r²SCAN+rVV10 run on Cl-terminated (-111) surface of monoclinic HfO2 with 9.2 Cl atoms per nm², ligand transfer Cl* + Zn(C2H5)2 → C2H5* + ZnCl(C2H5), which hands C2H5 to a top Hf atom (originally bonded to 4 O and 3 Cl), 1.31 nm^2 surface supercell (remark: not checked against measurements; includes the strain of a crowded layer) finished: reaction energy with the surface in its lowest-energy configuration found, separated reactants to separated products = 0.36 eV
RPBE//rev-vdW-DF2 run on *CHC(O)CCHO → *CHCC(CH)O + *O over Ir(100) (remark: not checked against measurements) finished: surface reaction energy ΔE, each adsorbate in its own cell = 0.13 eV
r²SCAN+rVV10//rev-vdW-DF2 run on AlH3F + RuF4 → RuHF4 + AlH2F reaction with all species adsorbed on Al/Ru-terminated RuAl(110) (remark: this method puts whole depositions too far uphill; the energy of spin polarization is rev-vdW-DF2's; the slab's lower magnetic state isn't used) finished: surface reaction energy ΔE, each adsorbate in its own cell = -0.39 eV
r²SCAN+rVV10//rev-vdW-DF2 run on surface reaction CH3CCHC(CH2)O_ads → CH2C(O)CHC_ads + CH3_ads on Ni2Al3(10-11), Al termination (remark: not checked against measurements) finished: surface reaction energy ΔE, each adsorbate in its own cell = -0.98 eV
r²SCAN+rVV10//rev-vdW-DF2 run on splitting of CH3C(CH)O* into co-products CH3CO* and CH* on the (111) face of platinum (remark: not checked against measurements) finished: surface reaction energy ΔE, each adsorbate in its own cell = -0.71 eV
rev-vdW-DF2 run on reaction Al(acac)Cl* → AlCl* + acac* on Al/Cu-terminated η2-CuAl(001) (axes b < c < a), acac: acetylacetonate (remark: this method puts whole depositions too far uphill) finished: surface reaction energy ΔE, each adsorbate in its own cell = 1.17 eV
r²SCAN on r²SCAN+rVV10 geometries run on normal-density SiO2 continuous random network generated by bond switching, reaction Si-O + H2 → Si-H + H-O of one molecule with one Si-O bond, breaking one 1.62 Å bond, chosen for its low saddle-point energy, between an attacked Si with 4 O ligands and a leaving O linking 2 Si at an angle of 122° (remark: the same calculation in r2SCAN+rVV10 missed its lab check on reaction energies; the glass is a bond-switching model; the attacked bond doesn't fully break) finished: overall reaction energy from the free gas molecule and guest-free glass to the product (negative if downhill) = 1.12 eV
r²SCAN+rVV10//rev-vdW-DF2 run on NiCl2* → NiCl* + Cl* on the Al-terminated NiAl(100) surface (remark: this method puts whole depositions too far uphill) finished: surface reaction energy ΔE, each adsorbate in its own cell = -0.08 eV
r²SCAN+rVV10//rev-vdW-DF2 run on CH3CH2OH* → CH3CH2O* + H* on Ru(0001) already carrying 9.8 × 10¹⁴ CO/cm², cell cross-section 1.02 nm^2 (remark: not checked against measurements) finished: surface reaction energy ΔE, each adsorbate in its own cell = -0.41 eV
r²SCAN on r²SCAN+rVV10 geometries run on P-doped silica glass (PSG, atomic P/Si = 1/8, Si32P4O74 supercell), reaction P=O + H2 → P(H)-OH of one molecule with one P=O bond, at a representative 1.45 Å P=O bond, attack at the P of the PO₄ unit with bonds of 1.45, 1.57, 1.57 and 1.58 Å, double-bond O linked to 1 P (remark: the same calculation in r2SCAN+rVV10 missed its lab check on reaction energies; the glass is a bond-switching model) finished: overall reaction energy from the free gas molecule and guest-free glass to the product (negative if downhill) = 0.85 eV
r²SCAN+rVV10//rev-vdW-DF2 run on reaction H2O* + O* → 2 OH* on Si-terminated Mo3Si(110) precovered with 11.8 O per nm², cell cross-section 1.35 nm^2 (remark: not checked against measurements; the surface itself rearranges; an adsorbed state may be short-lived; the layer has a lower arrangement that the search missed) finished: surface reaction energy ΔE, each adsorbate in its own cell = -0.93 eV
r²SCAN on r²SCAN+rVV10 geometries run on amorphous InGaZnO4, reaction Ga-O + H2O → Ga-OH + H-O of one molecule with one Ga-O bond, lowest found in a search over such bonds (remark: the same calculation in r2SCAN+rVV10 missed its lab check on reaction energies; a learned potential made the glass; the search is unsure in glasses with a metal; the attacked bond doesn't fully break) finished: overall reaction energy from the free gas molecule and guest-free glass to the product (negative if downhill) = -0.58 eV